Relaxed structures from a DFT study of the recoil ejection of Cl from the surface of a rearranged form of bare monoclinic HfO2(001), then modified (O replaced by 2 Cl: 2.8 per nm²)

They can include metastable forms, forms that only their symmetry keeps from distorting, and reference structures, such as a clean host or a free molecule. Many lattices were held, and may come from another functional. Learned potentials proposed many of the starting structures, and made any amorphous part.

A slab (6 Cl, 32 Hf and 61 O atoms), relaxed in r2SCAN with the first 24 atoms held:
99
Lattice="10.179 0 0 0 10.3684 0 0 0 26.4" pbc="T T F"
O 4.043 3.686 2
O 9.132 3.686 2
O 4.043 8.87 2
O 9.132 8.87 2
O 1.29 1.035 2.263
O 6.38 1.035 2.263
O 1.29 6.219 2.263
O 6.38 6.219 2.263
Hf 2.806 4.949 2.895
Hf 7.896 4.949 2.895
Hf 2.806 10.133 2.895
Hf 7.896 10.133 2.895
Hf 0.106 2.399 3.099
Hf 5.196 2.399 3.099
Hf 0.106 7.583 3.099
Hf 5.196 7.583 3.099
O 1.55 3.67 3.667
O 6.64 3.67 3.667
O 1.55 8.854 3.667
O 6.64 8.854 3.667
O 3.633 1.3 3.998
O 8.723 1.3 3.998
O 3.633 6.484 3.998
O 8.723 6.484 3.998
O 3.928 3.982 4.572
O 9.012 3.985 4.589
O 3.922 9.155 4.584
O 9.01 9.163 4.555
O 0.854 1.621 5.01
O 5.96 1.598 4.994
O 0.855 6.802 5.011
O 5.95 6.794 5.003
Hf 2.476 2.805 5.44
Hf 7.575 2.803 5.459
Hf 2.476 7.99 5.46
Hf 7.567 7.995 5.45
Hf 4.762 0.218 5.825
Hf 9.831 0.209 5.81
Hf 4.756 5.408 5.82
Hf 9.846 5.414 5.845
O 1.274 4.217 6.246
O 6.351 4.205 6.244
O 6.313 9.32 6.309
O 1.26 9.383 6.252
O 3.171 1.286 6.707
O 8.27 1.264 6.709
O 3.183 6.472 6.748
O 8.249 6.477 6.758
O 3.612 3.827 7.126
O 8.711 9.011 7.085
O 8.707 3.781 7.166
O 3.574 8.995 7.167
O 0.405 0.916 7.713
O 5.51 0.971 7.65
O 0.419 6.129 7.714
O 5.532 6.161 7.72
Hf 2.069 4.971 8.042
Hf 7.186 4.916 8.068
Hf 2.042 10.128 8.057
Hf 7.205 10.157 8.075
Hf 4.32 2.374 8.409
Hf 9.402 2.318 8.536
Hf 4.347 7.587 8.493
Hf 9.263 7.565 8.506
O 0.927 3.495 8.835
O 5.992 3.475 8.819
O 0.792 8.717 8.874
O 5.713 9.017 8.994
O 2.794 1.293 9.311
O 7.739 1.37 9.279
O 7.913 6.271 9.421
O 2.83 6.453 9.436
O 8.1 8.949 9.578
O 8.357 3.835 9.749
O 3.28 3.964 9.725
O 3.089 9.14 9.794
O 5.064 1.675 10.42
O 10.143 6.787 10.356
O 5.206 6.945 10.368
O 0.03 1.709 10.503
Hf 6.786 2.714 10.614
Hf 1.583 7.867 10.554
Hf 1.665 2.954 10.704
Hf 6.509 8.425 10.79
Hf 3.761 0.291 10.977
Hf 4.189 5.298 10.984
Hf 8.999 5.275 11.015
O 5.831 4.377 11.218
O 0.53 4.391 11.366
O 5.155 9.494 11.708
O 0.814 9.121 11.832
O 2.172 1.183 11.871
Cl 7.837 0.238 12.146
Hf 0.213 0.526 12.14
Cl 2.979 6.986 12.508
Cl 7.77 6.962 12.518
Cl 8.142 3.477 12.698
Cl 3.214 3.774 12.719
Cl 0.221 1.116 14.407
